SnSi3Ge4 [P-43m] by PET-OMat-S (machine-learned potential) -> E_f 0.07 eV per atom
defect chalcopyrite CdIn2Te4 by vdW-DF-cx -> theoretical band-gap energy 0.72 eV [observed: band gap 1.15 eV (293 K, indirect, unpolarized, optical absorption)]
ScGaAl2N4 [Cm], -4.5% uniaxial strain along [010] by DFT-PBEsol -> mh* (harmonic average over directions) 1.106 m0, energy relative to the unstrained structure 20.28 meV/atom, σ (uniaxial, tension positive) -12.65 GPa
ScTaO4 [P2/c], on the lattice of LuTaO4 by DFT-PBE -> mh* (harmonic average over directions) 2.117 m0
Au2Ag3Pd3In2 [Pm], Pm order with 29% unlike pairs by DFT-PBE (remark: doubtful: it includes the strain energy of another functional's geometry) -> E − E(Pm order, 67% unlike pairs) 8.137 meV/atom
Cu2InAlO4 [P-6m2], at 2 GPa by PBE+D3 (remark: doubtful: the differences between the cells may be largely numerical noise or rounding) -> conduction-band effective mass 0.60 m0
Na2GaAlO4 [P2/m], at 7.5 GPa by DFT-PBE -> theoretical minimum vertical band gap 4.218 eV
Cu2CN2 [I4/mmm], -0.75% biaxial strain in the (100) plane by WC -> energy relative to the unstrained structure 0.868 meV/atom, mean in-plane stress (negative in compression) -1.300 GPa
GaN, -0.5% biaxial strain in the (0001) plane by Stillinger-Weber (force field) -> energy relative to the unstrained structure 0.734 meV/atom, mean in-plane stress (negative in compression) -2.061 GPa
W2S3Se, atomically thin sheet by DFT-PBE (remark: doubtful) -> E_vac − E_VBM 5.75 eV
Ga2AlSb3 [I-4m2], +1.5% shear strain between [110] and [001] by HSE06@PBE -> theoretical band-gap energy 0.67 eV
Pb3Si [P-4m2] by DFT (r2SCAN) -> mean atomic volume 35.9 Å3/atom
rock-salt YSe [Fm-3m], -1.2% biaxial strain in the (001) plane by MACE-MPA-0 (machine-learned potential) -> energy relative to the unstrained structure 4.595 meV/atom, mean in-plane stress (negative in compression) -2.630 GPa
TaNb3 [Fm-3m] by DFT-PBE -> lowest zone-center optical phonon frequency (negative if imaginary) 138.0 cm⁻¹
SbBN2 [P3m1] by rev-vdW-DF2 -> mean atomic volume 13.0 Å3/atom
YbC6 [P63/mmc], -2.25% biaxial strain in the (0001) plane by PET-OMat-S (machine-learned potential) -> mean atomic volume 9.7 Å3/atom
InGaScAlO6 [R3], -1% uniaxial strain along [0001] by DFT-PBEsol -> energy relative to the unstrained structure 0.771 meV/atom, σ (uniaxial, tension positive) -2.293 GPa
2H-SiGe by DFT (r2SCAN) -> mean atomic volume 21.3 Å3/atom
ZrPtS4 [P2/m] by rev-vdW-DF2 -> mh* (harmonic average over directions) 0.569 m0
SnGeSiN4 [Pm] by PET-OMAD-S+D3(BJ) (machine-learned potential) -> mean atomic volume 12.7 Å3/atom
Pb3S2Se [Immm], +1.5% uniaxial strain along [100] by optB88-vdW -> theoretical minimum vertical band gap 0.621 eV
LuYO3 [P3m1], +2% biaxial strain in the (0001) plane by DFT-PBEsol -> mean atomic volume 12.9 Å3/atom
HfTi2ZrO8 [Pmm2] by revTPSS (remark: doubtful: it includes the strain energy of another functional's geometry) -> E_f -3.23 eV per atom
NaLi2CuTiSe4 [P-42m], at 4 GPa by hybrid DFT (HSE06) -> theoretical minimum vertical band gap 3.002 eV